At the r2SCAN level, tetragonal FeGa₂Se₄ (I-42m) (remark: doubtful: it includes the strain energy of another functional's geometry) shows a formation energy of -0.62 eV/atom.
According to PBE, lacunar spinel GaMo₄Se₈ (+0.8% biaxial strain parallel to (001)) (remark: doubtful: the smearing may have much effect on the result) has a net magnetic moment of 0.09 μB/atom.